the reaction MoF5* + BH2* → MoF4* + BH2F* on Mo(110) precovered with 23.2 B per nm² (surface cell area 1.12 nm²) was studied in RPBE//rev-vdW-DF2 (remark: an adsorbed state may be short-lived; a ligand has nearly left the adsorbed molecule; a bond is so stretched that an adsorbate may be little more than its pieces; the barrier may be too low, as DFT didn't follow the whole path; only an estimate, as no saddle converged; further bonds break past the saddle), where its reverse barrier referenced to the products adsorbed separately equals 2.27 eV. Within rev-vdW-DF2, CH₃C(O)CHC(CH₂)O* decomposition to CH₃CCHC(CH₂)O* + O* over Co/Si-terminated CoSi(100) with 15.4 atoms/nm² of predeposited silicon (surface cell area 1.17 nm²) (remark: this method missed its lab check on clean surfaces' barriers; the surface itself rearranges; the layer rearranges into a higher form than its reference, and a lower one may exist) is found to have a reverse barrier referenced to the products adsorbed separately of 1.60 eV and a change in transition-state energy from the clean surface, with both energies relative to the gas of -0.93 eV. the reaction H2* → 2 H* on Ru(0001) precovered with 3.9 C2H5 per nm² (1.02 nm² cell) was studied in rev-vdW-DF2 (remark: this method missed its lab check on clean surfaces' barriers), where its reverse barrier referenced to the products adsorbed separately equals 0.73 eV, its Ea,app (from the gas-phase reactant) equals -0.24 eV and its change in transition-state energy from the clean surface, with both energies relative to the gas equals 0.25 eV. the reaction Si2H6* → SiH3SiH2* + H* on Si-terminated CoSi2(111) precovered with 5.4 SiCl per nm² (surface cell area 1.12 nm²) was studied in RPBE//rev-vdW-DF2, where its reverse barrier referenced to the products adsorbed separately equals 1.17 eV and its Ea,app (from the gas-phase reactant) equals 1.23 eV. SiF₄* → SiF₃* + F* on Si-terminated tetragonal MoSi₂(112) with 7.3 preadsorbed Si atoms/nm² (surface cell area 1.24 nm²) was studied in optB88-vdW//rev-vdW-DF2 (remark: the same calculation in rev-vdW-DF2 missed its lab check on clean surfaces' barriers; the surface itself rearranges; the layer rearranges into a lower form than its reference; the search may have missed a lower arrangement of the layer), where its reverse barrier referenced to the products adsorbed separately equals 1.18 eV. the reaction Ni(Me-amd)* → Ni* + Me-amd* on Al/Ni-terminated NiAl(110) precovered with 4.3 CN per nm² (0.94 nm² cell, Me-amd: N,N'-dimethylacetamidinate) was studied in r²SCAN+rVV10//rev-vdW-DF2 (remark: the same calculation in rev-vdW-DF2 missed its lab check on clean surfaces' barriers; the layer rearranges into a higher form than its reference, and a lower one may exist; the saddle has no imaginary mode on a rigid slab; the search may have missed a lower arrangement of the layer), where its reverse barrier referenced to the products adsorbed separately equals 0.82 eV. the reaction H2* → 2 H* on Ni/Si-terminated NiSi(111) precovered with 5.2 H per nm² (surface cell area 1.16 nm²) was studied in RPBE//rev-vdW-DF2 (remark: the layer rearranges into a higher form than its reference, and a lower one may exist; the search may have missed a lower arrangement of the layer), where its reverse barrier referenced to the products adsorbed separately equals 0.53 eV and its Ea,app (from the gas-phase reactant) equals 0.74 eV. decomposition of chemisorbed SiH into hydrogen and silicon adatoms on Rh(211) pre-covered with 20.6 silicon atoms per nm² (surface cell area 1.07 nm²) was studied in rev-vdW-DF2 (remark: this method missed its lab check on clean surfaces' barriers; the surface itself rearranges; the layer rearranges into a lower form than its reference; an adsorbed state may be short-lived; the layer has a lower arrangement that the search missed; the barrier may be too high, as the path starts above the reactants' lowest state; counts from the reactant's rearranged layer; the top may be too high, as its layer is in a higher form than the reactant's; a lower path, on which other bonds change too, may exist), where its reverse barrier referenced to the products adsorbed separately equals 1.03 eV. Within RPBE//rev-vdW-DF2, the dissociation of AlH(CH₃)₂* into Al(CH₃)₂* and H* on the Al-terminated θ-CuAl₂(001) surface precovered with 21.9 Cu atoms/nm² (surface cell area 1.46 nm²) (remark: the surface itself rearranges; the layer rearranges into a lower form than its reference; an adsorbed state may be short-lived; the layer has a lower arrangement that the search missed; the barrier may be too high, as the path starts above the reactants' lowest state; counts from the reactant's rearranged layer; the layer is metastable; the products may have a lower form, or attract; the top lies below the separated reactants or products) is found to have a reverse barrier referenced to the products adsorbed separately of -0.35 eV. the reaction RuCl(CO)* → RuCl* + CO* on Al-terminated RuAl(100) precovered with 5.6 I per nm² (1.07 nm² cell) was studied in rev-vdW-DF2 (remark: this method missed its lab check on clean surfaces' barriers; the surface itself rearranges; the barrier may be too high, as the path starts above the reactants' lowest state; the saddle has no imaginary mode on a rigid slab), where its reverse barrier referenced to the products adsorbed separately equals 0.76 eV. the reaction SiH2Cl2* → SiHCl2* + H* on Si-terminated C54-TiSi2(111) precovered with 8.8 Br per nm² (1.36 nm² cell) was studied in optB88-vdW//rev-vdW-DF2 (remark: the same calculation in rev-vdW-DF2 missed its lab check on clean surfaces' barriers; the surface itself rearranges; the layer rearranges into a higher form than its reference, and a lower one may exist; an adsorbed state may be short-lived; the layer has a lower arrangement that the search missed; counts from the reactant's rearranged layer; the top may be too high, as its layer is in a higher form than the reactant's; the search may have missed a lower arrangement of the layer; may include a further rebuilding of the surface; the layer is metastable), where its reverse barrier referenced to the products adsorbed separately equals 1.59 eV. NH₃(ads) → NH₂(ads) + H(ads) on acetylacetonate-covered Ir(111) (3.1 ligands/nm²) (1.61 nm² cell, acac: acetylacetonate) was studied in RPBE//rev-vdW-DF2 (remark: the layer rearranges into a lower form than its reference; the layer has a lower arrangement that the search missed; the search may have missed a lower arrangement of the layer), where its reverse barrier referenced to the products adsorbed separately equals 0.59 eV.